dried amorphous SiO2, with strained, exposed Si and 1.4 free OH per nm², surface Si atom (bonded to 4 O, and to O of the adsorbate; 1.5 Å below the adsorbate-free surface's top heavy atom) beside intact adsorbed MeOH, coverage 0.69 per nm² by PBEsol ΔSCF on r2SCAN+rVV10 geometries (remark: its lab check passed, but had no case like this; one small patch, and a learned potential made the glass; the surface is metastable, as it has a lower form) => EB(Si 2p3/2) (adsorbate-free surface E_vac = 0, calibrated to one experimental line) 109.34 eV, Si 2p3/2 core-level shift with respect to the substrate line 0.76 eV
clean (100) surface of silicon with p(2×2) ordering of buckled dimers, surface Si atom (bonded to 3 Si, and to C of the adsorbate; 0.5 Å below the adsorbate-free surface's top heavy atom) beside reacted W(CO)6 (split into C5O5W (on Si) and CO (on Si)), areal coverage of 0.85 per square nanometer by r2SCAN ΔSCF on r2SCAN+rVV10 geometries (remark: its lab check passed, but had no case like this; other products may be lower) => EB(Si 2p3/2) (adsorbate-free surface E_vac = 0, calibrated to one experimental line) 105.28 eV, Si 2p3/2 core-level shift with respect to the substrate line 1.04 eV, initial-state Si 2p3/2 chemical shift referenced to the substrate signal 0.82 eV, relaxation contribution to the Si 2p3/2 chemical shift with respect to the substrate peak 0.22 eV
amorphous Al2O3 with 7.2 OH per nm², Si atom (bonded to 2 H, and to O of the surface) of intact adsorbed SiH2, coverage 0.90 per nm² by HSE06 ΔSCF on r2SCAN+rVV10 geometries (remark: its lab check passed, but had no case like this; one small patch, and a learned potential made the glass; the surface is metastable, as it has a lower form; at best metastable, as a reacted form is lower; a bond of the surface opens) => EB(Si 2p3/2) (adsorbate-free surface E_vac = 0, calibrated to one experimental line) 105.16 eV
clean Al(111), Si atom (bonded to 2 H and 2 Cl, and to Al of the surface) of intact adsorbed SiH2Cl2, areal coverage of 0.91 per square nanometer by r2SCAN ΔSCF on r2SCAN+rVV10 geometries (remark: its lab check passed, but had no case like this; partly dissociated, with a bond stretched by over 18%; at best metastable, as a reacted form is lower) => Si 2p3/2 XPS peak position on a Fermi-referenced binding-energy scale calibrated with one measured line 100.32 eV
Mo(110), with half a layer of O in threefold hollows (2×1), Si atom (in Cl2HSi; bonded to H and 2 Cl, and to O of the surface) of reacted SiHCl3 (split into Cl2HSi (on O) and Cl (on Mo)), coverage 0.89 per nm² by PBEsol ΔSCF on r2SCAN+rVV10 geometries (remark: its lab check passed, but had no case like this; other products may be lower) => Si 2p3/2 XPS peak position on a Fermi-referenced binding-energy scale calibrated with one measured line 102.64 eV
OH/H-terminated Si0.5Ge0.5(100) (OH on Si and H on Ge of each dimer, alternating sides along the row), surface Si atom (bonded to O, Si and Ge, and to O of the adsorbate; 1.4 Å below the adsorbate-free surface's top heavy atom) beside reacted acetylacetone (enol) (inserted into a surface Ge-Si bond), areal coverage of 0.82 per square nanometer by HSE06 ΔSCF on r2SCAN+rVV10 geometries (remark: one random arrangement of the alloy; other products may be lower) => EB(Si 2p3/2) (adsorbate-free surface E_vac = 0, calibrated to one experimental line) 105.45 eV, Si 2p3/2 core-level shift with respect to the substrate line 1.71 eV
pristine RuAl (110) facet, Si atom (in C4H12N2Si; bonded to 2 N, and to 2 Ru and Al of the surface) of reacted SiH2(NMe2)2 (split into C4H12N2Si (on Al and Ru) and 2 × H (on Ru)), areal coverage of 1.00 per square nanometer by r2SCAN ΔSCF on r2SCAN+rVV10 geometries (remark: its lab check passed, but had no case like this; other products may be lower) => Si 2p3/2 XPS peak position on a Fermi-referenced binding-energy scale calibrated with one measured line 100.02 eV
clean W(110), Si atom (bonded to 3 C and Cl) of intact adsorbed SiMe3Cl, areal coverage of 0.88 per square nanometer by RPBE ΔSCF on r2SCAN+rVV10 geometries (remark: its lab check passed, but had no case like this; at best metastable, as a reacted form is lower; a charge-transfer final state, so the main line may lie higher) => Si 2p3/2 XPS peak position on a Fermi-referenced binding-energy scale calibrated with one measured line 101.34 eV
bare CoSi2(111), ending in a Si-Co-Si trilayer, surface Si atom (bonded to 2 Co and Si, and to 2 O of the adsorbate; 1.3 Å below the adsorbate-free surface's top heavy atom) beside reacted O3 (split into 2 × O (on Si) and O (on Co and Si)), coverage 0.91 per nm² by r2SCAN ΔSCF on r2SCAN+rVV10 geometries (remark: its lab check passed, but had no case like this; other products may be lower) => Si 2p3/2 XPS peak position on a Fermi-referenced binding-energy scale calibrated with one measured line 100.75 eV, Si 2p3/2 core-level shift with respect to the substrate line 1.36 eV, initial-state Si 2p3/2 chemical shift referenced to the substrate signal 1.07 eV, relaxation contribution to the Si 2p3/2 chemical shift with respect to the substrate peak 0.29 eV
clean Ir(111), Si atom (in C6H14NSi; bonded to N, and to 3 Ir of the surface) of reacted SiH3(NiPr2) (split into C6H14NSi (on Ir) and 3 × H (on Ir)), areal coverage of 0.98 per square nanometer by PBEsol ΔSCF on r2SCAN+rVV10 geometries (remark: its lab check passed, but had no case like this; other products may be lower) => Si 2p3/2 XPS peak position on a Fermi-referenced binding-energy scale calibrated with one measured line 99.84 eV
bare (001) surface of C54-TiSi2, Si atom (bonded to 2 H and 2 I) of intact adsorbed SiH2I2, areal coverage of 0.64 per square nanometer by RPBE ΔSCF on r2SCAN+rVV10 geometries (remark: its lab check passed, but had no case like this; the thin slab distorts; the surface is metastable, as it has a lower form; at best metastable, as a reacted form is lower) => Si 2p3/2 XPS peak position on a Fermi-referenced binding-energy scale calibrated with one measured line 101.02 eV, Si 2p3/2 core-level shift with respect to the substrate line 1.94 eV
clean Ru(0001), Si atom (in C2H6Si; bonded to 2 C, and to 3 Ru of the surface) of the adsorbed product of the step SiMe3* → SiMe2* + Me* (earlier: SiMe3(NMe2) dissociates at its bond to NMe2), areal coverage of 0.99 per square nanometer by r2SCAN ΔSCF on r2SCAN+rVV10 geometries (remark: its lab check passed, but had no case like this; the product may have lower forms) => Si 2p3/2 XPS peak position on a Fermi-referenced binding-energy scale calibrated with one measured line 99.09 eV
pristine (010) facet of Pnma NiSi (smallest lattice constant b), surface Si atom (bonded to 4 Ni and Si, and to F of the adsorbate; 0.1 Å above the adsorbate-free surface's top heavy atom) beside reacted BF3 (split into BF2 (on Si) and F (on Si)), areal coverage of 0.89 per square nanometer by r2SCAN ΔSCF on r2SCAN+rVV10 geometries (remark: its lab check passed, but had no case like this; the thin slab distorts; the surface is metastable, as it has a lower form; other products may be lower) => Si 2p3/2 XPS peak position on a Fermi-referenced binding-energy scale calibrated with one measured line 100.04 eV, Si 2p3/2 core-level shift with respect to the substrate line 0.47 eV, initial-state Si 2p3/2 chemical shift referenced to the substrate signal 0.18 eV, relaxation contribution to the Si 2p3/2 chemical shift with respect to the substrate peak 0.29 eV
bare NiAl(110), Si atom (bonded to 4 I) of intact adsorbed SiI4, coverage 1.08 per nm² by RPBE ΔSCF on r2SCAN+rVV10 geometries (remark: its lab check passed, but had no case like this; at best metastable, as a reacted form is lower; a charge-transfer final state, so the main line may lie higher) => Si 2p3/2 XPS peak position on a Fermi-referenced binding-energy scale calibrated with one measured line 101.15 eV
NH2/NH-terminated β-Si3N4(0001) with 6.0 NH2 nm⁻² and 6.0 NH nm⁻², surface Si atom (bonded to 3 N, and to O of the adsorbate; 1.5 Å below the adsorbate-free surface's top heavy atom) beside reacted O3 (split into O2 (on Si) and H2NO (with NH2 from the slab, with no bond to the surface)), areal coverage of 0.67 per square nanometer by r2SCAN ΔSCF on r2SCAN+rVV10 geometries (remark: its lab check passed, but had no case like this; other products may be lower) => EB(Si 2p3/2) (adsorbate-free surface E_vac = 0, calibrated to one experimental line) 105.07 eV, Si 2p3/2 core-level shift with respect to the substrate line 0.40 eV, initial-state Si 2p3/2 chemical shift referenced to the substrate signal 0.25 eV, relaxation contribution to the Si 2p3/2 chemical shift with respect to the substrate peak 0.15 eV
bare cubic TaN(100), distorted, Si atom (in C3H9Si; bonded to 3 C, and to Ta of the surface) of reacted SiMe3(NHSiMe3) (split into C3H10NSi (on Ta) and C3H9Si (on Ta)), coverage 0.65 per nm² by RPBE ΔSCF on r2SCAN+rVV10 geometries (remark: its lab check passed, but had no case like this; the thin slab distorts; the surface is metastable, as it has a lower form; the slab is probably too thin, so it may be 0.4 eV off; other products may be lower) => Si 2p3/2 XPS peak position on a Fermi-referenced binding-energy scale calibrated with one measured line 99.68 eV
pristine surface of amorphous InGaZnO4, Si atom (in C6H16NSi; bonded to 2 H and N, and to O of the surface) of reacted SiH3(NiPr2) (split into C6H16NSi (on Ga and O) and H (on Zn)), areal coverage of 0.86 per square nanometer by PBEsol ΔSCF on r2SCAN+rVV10 geometries (remark: its lab check passed, but had no case like this; one small patch, and a learned potential made the glass; other products may be lower) => EB(Si 2p3/2) (adsorbate-free surface E_vac = 0, calibrated to one experimental line) 107.47 eV
bare Cu(111), Si atom (bonded to 3 C and Cl) of intact adsorbed SiMe3Cl, coverage 1.14 per nm² by PBEsol ΔSCF on r2SCAN+rVV10 geometries (remark: its lab check passed, but had no case like this; the hole is probably overscreened in this small cell) => Si 2p3/2 XPS peak position on a Fermi-referenced binding-energy scale calibrated with one measured line 101.31 eV
clean (100) surface of germanium with p(2×2) ordering of buckled dimers, Si atom (in H8NSi3; bonded to 2 H and N, and to Ge of the surface) of reacted trisilylamine (split into H8NSi3 (on Ge) and H (on Ge)), areal coverage of 0.78 per square nanometer by PBEsol ΔSCF on r2SCAN+rVV10 geometries (remark: its lab check passed, but had no case like this; other products may be lower) => EB(Si 2p3/2) (adsorbate-free surface E_vac = 0, calibrated to one experimental line) 105.53 eV